Calculated properties

[ωB97M-V with measured sublimation enthalpies and rev-vdW-DF2's formation energy of the solid] the reaction CoH(PF3)4(g) + SiH3CH3(g) → CoSi(s) + 4 PF3(g) + 3/2 H2(g) + CH4(g) (remark: this method missed its lab check): ΔH_rxn(298 K) = -0.74 eV
[ωB97M(2) with measured sublimation enthalpies] the reaction MoO2F2(g) + 3/2 Si2H6(g) → Mo(s) + SiF2(g) + 2 SiO(g) + 9/2 H2(g) (remark: the same calculation in ωB97M-V missed its lab check): ΔH_rxn(298 K) = 0.73 eV
[ωB97M-V with measured sublimation enthalpies] reaction Ru(acac)3(g) → Ru(s) + 15/4 C2H4(g) + 6 CO(g) + 3/2 CH4(g), acac: acetylacetonate (remark: this method missed its lab check): ΔH_rxn(298 K) = 5.09 eV
[ωB97M-V with measured sublimation enthalpies] reaction Rh(C2H4)2(acac)(g) + 8 H2O(g) → Rh(s) + 2 C2H4(g) + 5 CO2(g) + 23/2 H2(g), acac: acetylacetonate (remark: this method missed its lab check): ΔH_rxn(298 K) = 3.39 eV
[ωB97M(2) with measured sublimation enthalpies and rev-vdW-DF2's formation energy of the solid] the reaction Co(acac)2(g) + 2 SiH4(g) → CoSi2(s) + 3 C2H2(g) + 4 CO(g) + 8 H2(g), acac: acetylacetonate (remark: the same calculation in ωB97M-V missed its lab check): ΔH_rxn(298 K) = 8.98 eV
[ωB97M(2) with measured sublimation enthalpies and rev-vdW-DF2's formation energy of the solid] reaction Ni(dmap)2(g) + 3 SiH2I2(g) → NiSi2(s) + CH3N(CH3)CH2C(CH3)O(g) + CH3CHCH2(g) + CH3NCH2(g) + SiI2(g) + H2(g) + H2O(g) + 4 HI(g), dmap: 1-dimethylamino-2-propoxide (remark: the same calculation in ωB97M-V missed its lab check): ΔH_rxn(298 K) = 4.76 eV
[ωB97M-V with measured sublimation enthalpies] the reaction Ir(C2H4)2(acac)(g) + 0.05072 (CH3)3CNH2(g) → Ir(s) + 19/23 Hacac(g) + 0.2246 CH3CCH(g) + 2 C2H4(g) + 0.05072 HCN(g) + 8/23 CO(g), Hacac: acetylacetone (enol), acac: acetylacetonate (remark: this method missed its lab check): ΔH_rxn(298 K) = 0.38 eV
[ωB97M(2) with measured sublimation enthalpies] reaction 1/2 [CoCl2]2(g) → Co(s) + Cl2(g) (remark: the same calculation in ωB97M-V missed its lab check): ΔH_rxn(298 K) = 1.85 eV
[ωB97M-V with measured sublimation enthalpies and rev-vdW-DF2's formation energy of the solid] the reaction Ir(acac)3(g) + Al(CH3CH(CH2)CH3)3(g) → IrAl(s) + 9/2 CH2CCHCCH(g) + 3/2 CO2(g) + 3 CO(g) + 15 H2(g), acac: acetylacetonate (remark: this method missed its lab check): ΔH_rxn(298 K) = 23.56 eV
[ωB97M(2) with measured sublimation enthalpies and rev-vdW-DF2's formation energy of the solid] reaction of gaseous TiI4 with 4 SiH3N(CH3)2(g) to give solid TiSi2, 4 CH3NCH2(g), 2 SiI2(g) and 8 H2(g) (remark: the same calculation in ωB97M-V missed its lab check): ΔH_rxn(298 K) = 8.07 eV
[ωB97M-V with measured sublimation enthalpies and rev-vdW-DF2's formation energy of the solid] reaction 2 Co(acac)2(g) + 9 Al(CH3)3(g) → Co2Al9(s) + 5/6 CH3CHCH2(g) + 21/2 C2H4(g) + 8 CO(g) + 31/2 CH4(g), acac: acetylacetonate (remark: this method missed its lab check): ΔH_rxn(298 K) = 3.60 eV
[ωB97M-V with measured sublimation enthalpies and rev-vdW-DF2's formation energy of the solid] the reaction 3 Rh(C2H4)2Cp(g) + 4 SiH3N(CH3)2(g) → Rh3Si4(s) + 3 CpH(g) + 4 CH3NCH2(g) + 6 C2H4(g) + 13/2 H2(g) (remark: this method missed its lab check): ΔH_rxn(298 K) = -0.58 eV